Calculated properties

Q: What does RPBE on r2SCAN+rVV10 geometries give for Hf adatom on suspended single-layer 1H-MoS2 with a single Re_Mo substitution (remark: not checked against measurements; a lower state that displaces an atom of the sheet isn't counted)?
A: The barrier to pass through the sheet from its deepest site is 2.51 eV.

Q: What does HSE06+rVV10 on r2SCAN+rVV10 geometries give for one Sc atom on a free-standing 1H-MoSe2 sheet with an O impurity on one Se site of the upper surface (remark: not checked against measurements)?
A: The barrier to pass through the sheet from its deepest site is 2.83 eV.